Computed values

r2SCAN+rVV10 run on MeOH adsorbed on amorphous SiO2 with 2.1 OSiMe3 and 2.1 OH per nm², non-dissociative adsorption, θ = 0.69 nm⁻² (remark: not checked against measurements; distant slab atoms move, so it may depend on the cell's size; one small patch, and a learned potential made the glass; the surface is metastable, as it has a lower form) finished: adsorbate binding energy E_b (more negative = stronger binding) = -0.75 eV